First-principles data

r2SCAN+rVV10//rev-vdW-DF2 gives the reaction 1/3 [MoF5]3(g) + 5 HCOOH(g) → Mo(s) + 5 CO2(g) + 5/2 H2(g) + 5 HF(g) (remark: this method missed its lab check, putting depositions too far uphill) a reaction energy (electronic) of 2.11 eV, a reaction Gibbs energy at 200 °C with all gaseous species at partial pressures of 1 bar of -2.77 eV, a reaction Gibbs energy at 300 °C with all gaseous species at partial pressures of 1 bar of -3.64 eV and a reaction Gibbs energy at 400 °C with all gaseous species at partial pressures of 1 bar of -4.52 eV. rev-vdW-DF2 predicts that the reaction Ru(cymene)(chd)(g) + 16 HCOOH(g) → Ru(s) + 32 CO(g) + 27 H2(g) (chd: 1,3-cyclohexadiene, cymene: p-cymene) (remark: this method missed its lab check, putting depositions too far uphill) has a reaction energy (electronic) of 40.69 eV, a reaction Gibbs energy at 200 °C with all gaseous species at partial pressures of 1 bar of 5.71 eV, a reaction Gibbs energy at 300 °C with all gaseous species at partial pressures of 1 bar of -0.11 eV and a reaction Gibbs energy at 400 °C with all gaseous species at partial pressures of 1 bar of -5.97 eV. RPBE//rev-vdW-DF2 gives the reaction Rh(acac)3(g) + 9 H2O(g) → Rh(s) + 15 CO(g) + 39/2 H2(g) (acac: acetylacetonate) (remark: this method missed its lab check, putting depositions too far uphill) a reaction energy (electronic) of 21.12 eV, a reaction Gibbs energy at 200 °C with all gaseous species at partial pressures of 1 bar of 0.47 eV, a reaction Gibbs energy at 300 °C with all gaseous species at partial pressures of 1 bar of -2.87 eV and a reaction Gibbs energy at 400 °C with all gaseous species at partial pressures of 1 bar of -6.24 eV.